First-principles data

Formula; Space group; System; expt.; Functional; Remark; Result
antipolar orthorhombic HfO₂; -; -; HfO2 (phase not stated): band gap = 5.68 eV; DFT-r2SCAN; -; calculated band gap 4.8 eV
SrNb₂N₄; P2₁/c; -; -; DFT-HSE06; -; "calculated least direct gap 3.44 eV; density 4.56 g/cm³; energy above competing phases -16 meV/atom"
Hf6CN5; C2/m; (131) surface; -; DFT-r2SCAN; -; work function 2.2 eV
Pt7Si4; P-43m; -; -; DFT-r2SCAN; -; "density 13.70 g/cm³; cohesive energy 5.99 eV/atom; states at Fermi level 0.335 per eV per atom"
OsBe; P-6m2; (20-21) surface; -; DFT-r2SCAN; -; surface energy 2.6 J/m²
CoSO₄; Cmcm; -; -; r2SCAN+U; -; calculated least direct gap 3.64 eV
Li2Cu5Zn5; Pmm2; -; -; DFT-r2SCAN; -; volume 12 Å³ per atom
LaTcO5; Cmcm; -; -; r2SCAN with independent particles and HSE06's gap; -; "Abbe number 10.2; spread of the onset of absorption between polarisations 0.07 eV; electronic permittivity by independent particles 4.57; limiting solar efficiency of a film 500 nm thick 3.0 %; absorption coefficient at 589 nm 0.00 per μm"
TeO2; Pbcn; -; TeO2 (α, P41212): optical gap = 3.75 eV; HSE06+D3; -; calculated band gap 4.1 eV
Ge₃SiTe₆; R3̄; -; -; r2SCAN+rVV10; -; volume 34 Å³ per atom
(PH₄)Cl·3HF; P1; -; -; r2SCAN, static, by perturbation theory; -; "powder-averaged static d 1.56 pm/V; largest static d for like polarisations 2.74 pm/V"
LiGaGe₂N₄; Pmn2₁; temperature: 300; -; Boltzmann equation in PET-MAD, on a structure that the potential relaxed and DFT didn't; -; "share of the lattice thermal conductivity that is tunnelling between modes at 300 K by the Boltzmann equation in a learned potential 0.22 %; share of the heat-carrying phonons' scattering that is by four-phonon collisions at 300 K by the Boltzmann equation in a learned potential 1.7 %; free path beyond which half of the heat is carried at 300 K by the Boltzmann equation in a learned potential 255.0 nm; lattice thermal conductivity along a at 300 K by the Boltzmann equation in a learned potential 68.27 W/(m K); lattice thermal conductivity along b at 300 K by the Boltzmann equation in a learned potential 52.13 W/(m K); lattice thermal conductivity along c at 300 K by the Boltzmann equation in a learned potential 68.86 W/(m K)"
Mg₂CdAs₂(101) surface; Ibca; -; -; DFT-r2SCAN; -; surface energy 0.7 J/m²
Fe₃Al₄Ti₉N₁₆; P3m1; -; -; DFT-r2SCAN; -; formation energy -1.5 eV per atom
β′-MoO3; P21/c; (10-1) surface; -; DFT-r2SCAN; perhaps lowered by a distortion; surface energy 0.5 J/m²
Cd₂TiNbO₆; R3̄; -; -; r2SCAN with independent particles and HSE06's gap; -; "Abbe number 13.2; spread of the onset of absorption between polarisations 0.00 eV; electronic permittivity by independent particles 4.62; limiting solar efficiency of a film 500 nm thick 3.7 %; absorption coefficient at 589 nm 0.00 per μm"
WO₃; R3c; -; WO3 (P21/c): density = 7.16 g/cm³ (specific gravity), cohesive energy = 2439.8 kJ/mol (standard enthalpy of atomisation at 298 K); DFT-r2SCAN; -; "density 7.13 g/cm³; energy above competing phases 10 meV/atom; cohesive energy 6.43 eV/atom"
LiY2S3; C2/m; -; -; DFT-r2SCAN; -; magnetic moment 0.0 μB per atom
Rb₂Sn₂Te₃(321) surface; I2₁3; -; -; DFT-r2SCAN; -; surface energy 0.2 J/m²
ScPtSi; Pnma; -; -; DFT-r2SCAN; -; "logarithmic mean energy of the phonons that couple in r2SCAN 16.3 meV; London penetration depth without defects in r2SCAN 60 nm; coherence length without defects in r2SCAN 1874 nm; product of λ and the phonons' mean square energy in r2SCAN 181 meV²"
scheelite-type BaWO₄; -; -; refractive index = 1.84 (tetragonal, at 1064 nm); r2SCANh, of the electrons alone, at long wavelengths; -; "birefringence 0.000; refractive index 1.781"
Li₃La₃Bi₄; I4̄3d; -; -; DFT-r2SCAN; -; volume 27 Å³ per atom
NaAlS₂; Pbca; -; -; DFT-HSE06; -; calculated least direct gap 4.73 eV
VCr2C2; Cmcm; -; -; DFT-r2SCAN; -; "density 6.18 g/cm³; energy above competing phases 78 meV/atom; states at Fermi level 0.60 per eV per atom"